compound & space group & system & theory & remark & result \\
\hline
Ga$_{2}$PdSrZn & I$\bar{4}$m2 & (100) surface, thickness t = 6.6 Å & DFT (PBEsol) & - & density of states within about 0.2 eV of the Fermi level 0.428 states/eV per atom \\
AgBaS$_{2}$SeY & Cmcm & $\mathrm{As_{Se}}$, site fraction 1/6 & vdW-DF2 & doubtful: it includes the strain energy of another functional's geometry & substitution energy 2.1 eV \\
Ag$_{2}$Mg$_{2}$Sn$_{2}$Sr & R$\bar{3}$m & - & HSE06 hybrid DFT & - & density of states within about 0.4 eV of the Fermi level 0.208 states/eV per atom \\
AlCu$_{6}$Ni & P4/mmm & $\mathrm{Au_{Cu}}$ (next to 2 Al, 8 Cu and 2 Ni), site fraction 1/24 & WC & - & density of states within about 0.4 eV of the Fermi level 0.381 states/eV per atom \\
BaPb$_{6}$Pd$_{2}$Sr & Amm2 & - & rMS-RPBEl & - & density of states within about 0.4 eV of the Fermi level 0.382 states/eV per atom \\
ReS₄W & No. 59 & atomically thin sheet, 1 layer & r2SCAN meta-GGA & - & density of states within about 0.2 eV of the Fermi level 0.491 states/eV per atom \\
V3Zn2N & P4132 & (001) surface, 6.5 Å film & DFT (PBEsol) & - & surface energy 3.0 J/m2 \\
Rb2KTlBr4 & P2/m & Cl substituting for Br (next to 2 K, 3 Rb and 1 Tl), 1 in 16 & MACE-MPA-0 (machine-learned potential) & - & substitution energy -0.3 eV \\
IrNi & R$\bar{3}$m & - & DFT (PBEsol) & - & volume 12 Å³/atom \\
Cs3BAs2 & C2/c & - & PET-OMat-S (machine-learned potential) & - & shear modulus (Hill average) 5.00 GPa; Young's modulus (Hill average) 13.12 GPa; Poisson's ratio (Hill average) 0.310; longitudinal speed of sound in a polycrystal 2.200 km/s; transverse speed of sound in a polycrystal 1.153 km/s; elastic Debye temperature 111.2 K \\
PtRhScY & P4mm & (110) surface, thickness t = 11.7 Å & DFT-LDA & doubtful: it includes the strain energy of another functional's geometry & surface energy 1.4 J/m2 \\
CaCd$_{3}$O$_{2}$S$_{2}$ & Pmm2 & - & r2SCAN meta-GGA & doubtful: the cell and its end members may not have kept one structure & energy of mixing from Ca2OS and Cd2OS in the Pmmn structure -34.32 meV/atom \\
CsCl-type PdAl & - & Bi substituting for Al, 1 in 16 & r2SCAN meta-GGA & - & lattice constant a 3.086 Å; mean distance from the doped site to its 8 nearest neighbours 2.847 Å; change in volume per atom 3.461 % \\
Mg$_{5}$Zn & P4/mmm & (110) surface, thickness t = 11.2 Å & DFT (PBEsol) & - & surface energy 0.8 J/m2 \\
Pb$_{5}$S$_{2}$Se$_{3}$ & Immm & (001) surface, thickness t = 10.6 Å & DFT-LDA & - & work function 4.4 eV \\
ScRuSi & P-62m & (10-10) surface, 5.9 Å film & r²SCAN+SOC & doubtful: it includes the strain energy of another functional's geometry & surface energy 2.3 J/m2 \\